DFT results

HSE06 gives substitutional vanadium on the scandium site (12-fold site) in CSc4Se3 (space group Cmmm) (site fraction 1/16) a total magnetization of the cell of 1.543 Bohr magnetons and a maximum local spin moment of 2.129 Bohr magnetons.

rVV10 predicts that the neutral chromium self-interstitial in CrS4Se2W2 (space group P3m1) (36-atom supercell) (remark: doubtful: the moment doesn't fit the electron count, so bands are partly filled on this k-mesh) has a total magnetization of the cell of 5.125 Bohr magnetons and a maximum local spin moment of 3.776 Bohr magnetons.

PBEsol predicts that a neutral iron monovacancy in rubidium iron selenide (RbFeSe2) (space group C2/c) (32-atom supercell) has a total magnetization of the cell of 2 Bohr magnetons and a maximum local spin moment of 2.761 Bohr magnetons.

TASK gives a neutral boron monovacancy in BFS (space group P21/m) (24-atom supercell) a total magnetization of the cell of 0.998 Bohr magnetons and a maximum local spin moment of 0.259 Bohr magnetons.

AM05 gives substitutional tantalum on the copper site (site 1 of 2) in kesterite-type Cu2GeS4Zn (site fraction 1/10) (remark: doubtful: the moment doesn't fit the electron count, so bands are partly filled on this k-mesh) a total magnetization of the cell of 0.604 Bohr magnetons and a maximum local spin moment of 0.448 Bohr magnetons.

PBEsol gives Bi substituting for Se in MgCd2SSe2 (space group Cmc21) (1 in 12) a total magnetization of the cell of 1 Bohr magnetons and a maximum local spin moment of 0.268 Bohr magnetons.

r²SCAN predicts that Sb substituting for Si in Zn2GeSi2O8 (space group C2/m) (16.7% Sb) has a total magnetization of the cell of 1 Bohr magnetons and a maximum local spin moment of 0.212 Bohr magnetons.

PBEsol gives substitutional arsenic on the selenium site in Ca2SeTe (space group P4/mmm) (As doping level: 10%) (remark: doubtful) a total magnetization of the cell of 0.250 Bohr magnetons.

r²SCAN gives substitutional molybdenum on the zinc site in ilmenite-type O3SnZn (space group R-3) (site fraction 1/8) (remark: doubtful: the moment doesn't fit the electron count, so bands are partly filled on this k-mesh) a total magnetization of the cell of 2.975 Bohr magnetons and a maximum local spin moment of 1.955 Bohr magnetons.

PBEsol+SOC predicts that substitutional manganese on the iridium site in sodium magnesium iridium hydride (NaMgIrH6) (space group F-43m) (site fraction 1/4) has a total magnetization of the cell of 2 Bohr magnetons, a maximum local spin moment of 1.985 Bohr magnetons and a max. abs. orbital moment on a single atom of 0.260 Bohr magnetons.

HLE17 predicts that a neutral Zn interstitial in Cd2Zn4S3Se3 (space group P3m1) (48-atom cell) (remark: doubtful) has a total magnetization of the cell of 0.229 Bohr magnetons and a maximum local spin moment of 0.070 Bohr magnetons.

PBEsol predicts that a neutral zirconium monovacancy (4-fold site) in zirconium lead oxide (Zr3PbO8) (space group I-42m) (24-atom supercell) has a total magnetization of the cell of 4 Bohr magnetons and a maximum local spin moment of 0.610 Bohr magnetons.

PBEsol+SOC predicts that a neutral Si vacancy (site 2 of 2) in ZrSi3O8 (space group Cmmm) (24-atom cell) (remark: doubtful: the moment doesn't fit the electron count, so bands are partly filled on this k-mesh) has a total magnetization of the cell of 1.892 Bohr magnetons, a maximum local spin moment of 0.564 Bohr magnetons and a max. abs. orbital moment on a single atom of 0.006 Bohr magnetons.

r²SCAN+rVV10 predicts that substitutional tin on the vanadium site in magnesium vanadium oxide (Mg3V2O8) (space group Cmce) (site fraction 1/4) has a total magnetization of the cell of 1 Bohr magnetons and a maximum local spin moment of 0.360 Bohr magnetons.

r²SCAN+rVV10 predicts that a neutral silicon monovacancy (site 3 of 7) in GeSi11 (space group R3) (48-atom supercell) has a total magnetization of the cell of 2 Bohr magnetons and a maximum local spin moment of 0.253 Bohr magnetons.

PBEsol predicts that a neutral H interstitial in Fr2Na3Br5 (space group C2/m) (30-atom cell) has a total magnetization of the cell of 1 Bohr magnetons and a maximum local spin moment of 0.661 Bohr magnetons.

r²SCAN predicts that substitutional vanadium on the titanium site in barium hafnium titanium oxide (Ba3HfTi2O9) (space group P-3m1) (site fraction 1/4) has a total magnetization of the cell of 1 Bohr magnetons and a maximum local spin moment of 0.861 Bohr magnetons.

r²SCAN gives Ge substituting for As in Ag2VAsO6 (space group P-1) (1 in 4) a total magnetization of the cell of 1 Bohr magnetons and a maximum local spin moment of 0.159 Bohr magnetons.

r²SCAN+rVV10 gives neutral antisite tellurium on the lead sublattice (site 1 of 5) in CdPb5Se3Te3 (space group Pmm2) (24-atom supercell) (remark: doubtful: the moment doesn't fit the electron count, so bands are partly filled on this k-mesh) a total magnetization of the cell of 0.593 Bohr magnetons and a maximum local spin moment of 0.214 Bohr magnetons.

PBEsol gives a neutral Cd vacancy (site 1 of 6) in Cd8S5SeTe2 (space group Pmm2) (32-atom cell) (remark: doubtful: the moment doesn't fit the electron count, so bands are partly filled on this k-mesh) a total magnetization of the cell of 0.727 Bohr magnetons and a maximum local spin moment of 0.155 Bohr magnetons.

PBEsol gives substitutional selenium on the bromine site (site 4 of 5) in yttrium nickel bromide (Y6NiBr10) (space group P-1) (site fraction 1/20) (remark: doubtful) a total magnetization of the cell of 0.497 Bohr magnetons and a maximum local spin moment of 0.025 Bohr magnetons.

r²SCAN predicts that substitutional bismuth on the sulfur site in LiSSb (space group P21/m) (site fraction 1/8) has a total magnetization of the cell of 0.997 Bohr magnetons and a maximum local spin moment of 0.320 Bohr magnetons.

r²SCAN+D4 predicts that a neutral I vacancy (3-fold site) in vacancy-ordered double perovskite Rb2TeI6 (space group P4/mnc) (36-atom cell) has a total magnetization of the cell of 1 Bohr magnetons and a maximum local spin moment of 0.382 Bohr magnetons.

r²SCAN0 gives neutral antisite tin on the titanium sublattice (site 2 of 2) in S8Se2Sn3Ti2 (space group P3m1) (45-atom supercell) a total magnetization of the cell of 0.000 Bohr magnetons and a maximum local spin moment of 0.000 Bohr magnetons.